Calculated properties

- isolated neutral Al–I atom pair, lowest-energy state found, μ > 0 for I(δ+) polarity: scalar-relativistic r2SCAN electric dipole moment at an internuclear distance of 1.2 Å 3.79 D, electric dipole moment at an internuclear distance of 1.3 Å 3.57 D, electric dipole moment at an internuclear distance of 1.4 Å 3.41 D, electric dipole moment at an internuclear distance of 1.5 Å 3.26 D, electric dipole moment at an internuclear distance of 1.6 Å 3.10 D, electric dipole moment at an internuclear distance of 1.8 Å 2.58 D
- isolated neutral Cl–Tc atom pair, lowest-energy state found, μ > 0 for Tc(δ+) polarity: scalar-relativistic r2SCAN electric dipole moment at an internuclear distance of 1.2 Å -0.37 D, electric dipole moment at an internuclear distance of 1.3 Å 0.86 D, electric dipole moment at an internuclear distance of 1.4 Å 0.91 D, electric dipole moment at an internuclear distance of 1.5 Å 1.06 D, electric dipole moment at an internuclear distance of 1.6 Å 1.25 D, electric dipole moment at an internuclear distance of 1.8 Å 1.85 D
- gaseous Mo(iPr-guan)(C3H7N)Cl3 (C3H7N has SMILES CC(C)[N-2]), from the crystal with space group P-1, 2 formula units per primitive cell, hypothetical packing copied from the W analogue, an ordered model of a disordered crystal: rev-vdW-DF2 electric dipole moment 6.93 D, average Mo–Cl bond length 2.370 Å, average Mo–N bond length 2.013 Å
- gaseous HCOOH: PBE0-D3(BJ) μ 1.57 D, E$_{HOMO}$ -8.60 eV, calculated frontier orbital energy gap 8.31 eV, zero-point correction 89.4 kJ/mol, standard absolute entropy, 298 K 248 J/(mol K)
- gaseous SnH2(py), py: pyridine: PBE0-D3(BJ) molecular dipole moment 6.31 D, E$_{HOMO}$ -5.41 eV, calculated E$_{LUMO}$ − E$_{HOMO}$ 3.49 eV, ZPE correction to the electronic energy 269.5 kJ/mol, S⦵(298 K) 379 J/(mol K), harmonic frequency of the strongest IR band 1678 cm-1
- isolated neutral O–Lu atom pair, lowest-energy state found, μ > 0 for Lu(δ+) polarity: scalar-relativistic r2SCAN electric dipole moment at an internuclear distance of 0.5 Å -0.84 D, electric dipole moment at an internuclear distance of 0.6 Å -0.37 D, electric dipole moment at an internuclear distance of 0.7 Å 0.56 D, electric dipole moment at an internuclear distance of 0.8 Å 0.93 D, electric dipole moment at an internuclear distance of 0.9 Å -3.82 D, electric dipole moment at an internuclear distance of 1 Å -2.88 D
- gaseous FeS2, name: iron disulfide: ωB97M-V without VV10//ωB97X-D3(BJ) (remark: a ground state's spin is unsure; spin-contaminated) electric dipole moment 0.01 D
- gaseous MoO(SiH3)(OH)F2: ωB97X-D3(BJ) electric dipole moment 3.43 D